{"formula": "a-InGaZnO4", "case": "Ga atom (bonded to 4 O; 2.64 Å from the defect) at interstitial H (charge +1; as a hydroxyl; nearest metals Ga at 2.5 Å, Ga at 2.6 Å, In at 2.6 Å, Ga at 2.9 Å and Zn at 3.1 Å)", "xc": "LAK on r2SCAN geometries", "remark": "such values missed their lab check; a learned potential made the glass", "quadrupole interaction constant C_Q of the ⁷¹Ga nucleus [MHz]": 19.1}
{"formula": "amorphous InGaZnO_x (In/Ga/Zn molar ratio 1/3/2)", "case": "Ga atom (bonded to 6 O at 1.99 to 2.20 Å), defect-free, quenched sample 5", "xc": "DFT-r2SCAN", "remark": "such values missed their lab check; a learned potential made the glass", "quadrupole interaction constant C_Q of the ⁷¹Ga nucleus [MHz]": 9.4, "asymmetry ηQ of the quadrupole coupling tensor": 0.51}